formula; case; functional; remark; decades of uptake selectivity, Ru(0001) over hydroxylated Si3N4, at 150 °C; decades of uptake selectivity, Ru(0001) over hydroxylated Si3N4, at 250 °C; decades of uptake selectivity, Ru(0001) over hydroxylated Si3N4, at 350 °C
pristine Ru(0001) compared to β-Si3N4(0001) bearing OH (6.0 nm⁻²) and NH (6.0 nm⁻²); initial uptake of bis(cyclopentadienyl)ruthenium with no inhibitor, precursor pressure at the surface 10 Pa; transition-state theory on r2SCAN+rVV10 (no better than guessing on published processes); "this method missed its lab check on sticking probabilities; first steps on ideal surfaces, not a film's selectivity; the slab has a lower form; this approach missed its lab check on selectivity; uptake on Ru(0001) may be too high"; 23.7; 18.9; 15.7